compound & space group & system & functional & remark & result \\
\hline
CsHg & P-1, #2 & - & r2SCAN & - & N(E) within ~0.4 eV of E$_F$ 0.707 states/eV per atom \\
La$_2$Ag$_4$InGa$_3$ & P-4m2, #115 & silicon dopant on an indium site, site fraction 1/4 & HSE06 & - & N(E) within ~0.4 eV of E$_F$ 0.473 states/eV per atom \\
Ca2Pt3AgGe4 & P-4m2 & neutral Pt vacancy (5-fold site), 30-atom cell & HSE06 & - & N(E) within ~0.4 eV of E$_F$ 0.364 states/eV per atom \\
La$_2$Pd$_3$ZnGe$_4$ & C222, #21 & - & PBEsol & - & N(E) within ~0.4 eV of E$_F$ 0.418 states/eV per atom \\
Mo3VS5Se3 & Pm & neutral V-on-Se antisite (site 2 of 3), 24-atom cell & r2SCAN+D3(BJ) & doubtful & N(E) within ~0.4 eV of E$_F$ 0.172 states/eV per atom; DOS spin polarization near E$_F$ -5.85 %; net spin magnetization integrated over the cell 0.948 μ_B; maximum spin magnetic moment on a single atom 1.782 μ_B \\
Zr$_2$CoNi & P2$_1$/m, #11 & aluminum dopant on a cobalt site, doped with 12.5% aluminum & PBEsol & - & N(E) within ~0.4 eV of E$_F$ 0.801 states/eV per atom \\
Nb$_3$Se$_2$ & I4/mmm, #139 & - & r2SCAN+D3(BJ) & - & N(E) within ~0.4 eV of E$_F$ 0.500 states/eV per atom \\
CaLa$_2$Cu$_2$Al$_7$ & C2/m, #12 & neutral copper antisite on the lanthanum site, supercell size: 36 atoms & PBEsol & - & N(E) within ~0.4 eV of E$_F$ 0.428 states/eV per atom \\
Pd$_5$SnGe & P4/mmm, #123 & - & HISS & - & N(E) within ~0.4 eV of E$_F$ 0.162 states/eV per atom \\
L12 CrPt$_3$ & Pm-3m, #221 & germanium dopant on a chromium site, site fraction 1/8 & N12 & - & N(E) within ~0.4 eV of E$_F$ 1.126 states/eV per atom; DOS spin polarization near E$_F$ 54.90 %; net spin magnetization integrated over the cell 19.27 μ_B; maximum spin magnetic moment on a single atom 2.649 μ_B \\
La$_2$Rh$_4$Ga$_3$Al & P-4m2, #115 & - & PBEsol & - & N(E) within ~0.4 eV of E$_F$ 0.556 states/eV per atom \\
SrMgPdZn & R3m, #160 & - & rev-vdW-DF2 & - & N(E) within ~0.4 eV of E$_F$ 0.492 states/eV per atom \\
SrPtCu4 & P-6m2 & - & MS1 & - & N(E) within ~0.4 eV of E$_F$ 0.292 states/eV per atom \\
CuSO$_4$ & P-42c, #112 & chlorine dopant on an oxygen site, site fraction 1/16 & r2SCAN & - & N(E) within ~0.4 eV of E$_F$ 0.149 states/eV per atom; DOS spin polarization near E$_F$ -97.69 %; net spin magnetization integrated over the cell 3 μ_B; maximum spin magnetic moment on a single atom 0.601 μ_B \\
V$_6$Te$_3$Se & Amm2, #38 & - & r2SCAN+D3(BJ) & - & N(E) within ~0.4 eV of E$_F$ 0.702 states/eV per atom; enthalpy of mixing ΔH$_{mix}$ from the I4/mmm end members V$_3$Te$_2$ and V$_3$Se$_2$ 6.753 meV/atom \\
V$_8$Pd & I4/mmm, #139 & - & PBEsol & - & N(E) within ~0.4 eV of E$_F$ 1.109 states/eV per atom \\